Simulation summary

| Formula | System | Theory | Remark | Highest occupied energy level in the top half of the slab with respect to vacuum [eV] | Lowest unoccupied state in the upper half of the slab, referenced to the vacuum level [eV] |
|---|---|---|---|---|---|
| 4H-SiC(000$\bar{1}$) with each top C singly capped by H, 12.2 H per nm² of which are replaced by F | 0.98 nm² surface cell | HSE06//r²SCAN+rVV10 | a rebuilt layer, which a real surface needn't reach; on the hexagonally stacked one of this polytype's two terraces; r2SCAN+rVV10 missed its lab check on level shifts | -7.85 | -5.51 |
| Ge(111) with a full Cl monolayer, one per outermost Ge, plus 1.6 adsorbed O per nm² | 1.25 nm² surface cell | HSE06//r²SCAN+rVV10 | a rebuilt layer, which a real surface needn't reach; r2SCAN+rVV10 missed its lab check on level shifts | -6.52 | -5.36 |
| clean GaN(10$\bar{1}$0) surface after uptake of 6.1 F atoms/nm² | 0.99 nm² surface cell | HSE06//r²SCAN+rVV10 | a rebuilt layer, which a real surface needn't reach | -6.67 | -3.75 |
| clean (2×2) adatom-reconstructed Si(111) surface, with rest atoms, after uptake of 10.4 Br atoms/nm² | 1.53 nm² surface cell | HSE06//r²SCAN+rVV10 | a rebuilt layer, which a real surface needn't reach; r2SCAN+rVV10 missed its lab check on level shifts | -6.17 | -4.59 |